Calculated properties

Mg2TeSe [R3m] | phonons at Γ and the response to a field (r2SCAN) | static permittivity entered in the AMSET transport calculation 7.2 | effective POP energy 38 meV
CdCu$_2$S$_3$SeSi [Pmn2$_1$], temperature: 600, bands: hse06, carriers: electrons, doping: 19 | phonons at Γ and the response to a field (r2SCAN) | static permittivity entered in the AMSET transport calculation 9.6 | effective POP energy 28 meV
ZnInSbTe [R3m] | phonons at Γ and the response to a field (r2SCAN+rVV10) | static permittivity entered in the AMSET transport calculation 13.4 | effective POP energy 22 meV
Cu2Ta4O11 [C2/c] | phonons at Γ and the response to a field (r2SCAN) | static permittivity entered in the AMSET transport calculation 63.1 | effective POP energy 54 meV
HfSnO4 [P2/c], temperature: 600, bands: hse06, carriers: electrons, doping: 19 | phonons at Γ and the response to a field (r2SCAN) | static permittivity entered in the AMSET transport calculation 16.1 | effective POP energy 73 meV
ZnAlSbTe [Pmn21], temperature: 600, bands: hse06, carriers: holes, doping: 19 | phonons at Γ and the response to a field (r2SCAN+rVV10) | static permittivity entered in the AMSET transport calculation 11.1 | effective POP energy 29 meV
ZnBeSe2 [I-42d] | phonons at Γ and the response to a field (r2SCAN) | static permittivity entered in the AMSET transport calculation 8.6 | effective POP energy 39 meV
wurtzite-derived Mg$_2$N$_3$P | phonons at Γ and the response to a field (r2SCAN+rVV10) | static permittivity entered in the AMSET transport calculation 9.2 | effective POP energy 93 meV